* amorphous InGaZnO4 of low density (4.75 g/cm³), O atom (bonded to 2 In, 1 Ga and 1 Zn; 2.91 Å from the defect) at an O vacancy (charge +2; the missing O was bonded to 3 In and 1 Ga; nearest metals In at 2.4 Å, In at 2.6 Å, Ga at 2.7 Å, In at 3.0 Å and Zn at 3.6 Å): LAK on r2SCAN geometries (remark: such values missed their lab check; a learned potential made the glass; the structure isn't a minimum in HSE06; includes a lasting rearrangement of the glass) NQCC C_Q for ¹⁷O 1.18 MHz